r2SCAN meta-GGA gives a neutral vacant Si site (VSi) in LaNi2Si (R-3m) (Si-rich conditions) a defect formation energy without geometry optimisation of 3.72 eV.
r2SCAN meta-GGA predicts that a neutral vacant O site (Va_O) in zircon-type ScVO4 (O-rich conditions) has a defect formation energy without geometry optimisation of 5.73 eV and a ΔM_net of 0.0 μB.
r2SCAN meta-GGA predicts that a neutral vacant Ru site (VRu) in pyrochlore Lu2Ru2O7 (Ru-rich conditions) has a defect formation energy without geometry optimisation of 6.75 eV.
r2SCAN meta-GGA predicts that a neutral Ni vacancy in Co2NiIrAl4 (R-3m) (Ni-rich) has a defect formation energy without geometry optimisation of 1.95 eV.
r2SCAN+rVV10 predicts that a neutral vacant Al site (VAl) in Cu2Al2Te3Se (C2) (Al-rich conditions) has a defect formation energy without geometry optimisation of 3.03 eV.
r2SCAN meta-GGA gives a neutral vacant W site (VW) in Ba3WN4 (Pbca) (W-rich conditions) a defect formation energy without geometry optimisation of 14.16 eV.
r2SCAN meta-GGA predicts that a neutral Pb vacancy in Tb2Pd2Pb (P4/mbm) (Pb-rich) has a defect formation energy without geometry optimisation of 2.33 eV.
r2SCAN meta-GGA predicts that a neutral vacant Sn site (VSn) in In4Sn3O12 (P1) (Wyckoff 1a, (x, y, z) = (0.79, 0.37, 0.72), Sn-rich chemical potentials) has a defect formation energy without geometry optimisation of 12.55 eV and a ΔM_net of 2 μB.
r2SCAN meta-GGA gives a neutral vacant Zn site (VZn) in schafarzikite-type ZnSb2O4 (Zn-rich conditions) a defect formation energy without geometry optimisation of 7.07 eV.
r2SCAN+rVV10 predicts that a neutral vacant Y site (VY) in Y2C electride (Y-rich conditions) has a defect formation energy without geometry optimisation of 4.70 eV and a ΔM_net of 0.8 μB.
r2SCAN meta-GGA predicts that a neutral vacant O site (Va_O) in wakefieldite (YVO4) (O-rich conditions) has a defect formation energy without geometry optimisation of 5.97 eV and a ΔM_net of 0.0 μB.
r2SCAN meta-GGA gives a neutral vacant Fe site (VFe) in MnFe6Ge6 (P6/mmm) (Fe-rich conditions) a defect formation energy without geometry optimisation of 0.92 eV.
r2SCAN meta-GGA gives a neutral vacant Sn site (VSn) in Heusler ScPd2Sn (Fm-3m) (Sn-rich conditions) a defect formation energy without geometry optimisation of 2.66 eV.
r2SCAN meta-GGA gives a neutral vacant Sb site (VSb) in Cu3SbSe3 (Pnma) (Sb-rich conditions) a defect formation energy without geometry optimisation of 1.07 eV.
r2SCAN meta-GGA gives a neutral vacant Al site (VAl) in Ga3AlO6 (P-1) (Al-rich conditions) a defect formation energy without geometry optimisation of 14.62 eV.
r2SCAN+rVV10 predicts that a neutral vacant S site (VS) in Cs2LiNbS4 (P-1) (Wyckoff 2i, x = 0.38, y = 0.06, z = 0.83, sulfur-rich growth) has a defect formation energy without geometry optimisation of 4.21 eV and a ΔM_net of 0.0 μB.
r2SCAN meta-GGA predicts that a neutral vacant Pt site (VPt) in SrCa2Pd2Pt7 (R-3m) (Wyckoff site 18h, x = 0.17, y = 0.83, z = 0.25, platinum-rich growth) has a defect formation energy without geometry optimisation of 2.36 eV.
r2SCAN meta-GGA predicts that a neutral vacant Zr site (VZr) in Zr3GeO8 (I-42m) (Wyck. 4d, frac. coords [0, 0.5, 0.25], Zr-rich regime) has a defect formation energy without geometry optimisation of 18.46 eV and a ΔM_net of 2 μB.
r2SCAN meta-GGA gives a neutral vacant Hf site (VHf) in MAX-phase Hf2AlC (Hf-rich conditions) a defect formation energy without geometry optimisation of 6.08 eV.
r2SCAN+rVV10 predicts that a neutral vacant Sb site (VSb) in BaCuSb (P6_3/mmc) (Sb-rich conditions) has a defect formation energy without geometry optimisation of 4.21 eV.
r2SCAN meta-GGA predicts that a neutral vacant Sb site (VSb) in half-Heusler MgNiSb (Sb-rich conditions) has a defect formation energy without geometry optimisation of 3.89 eV.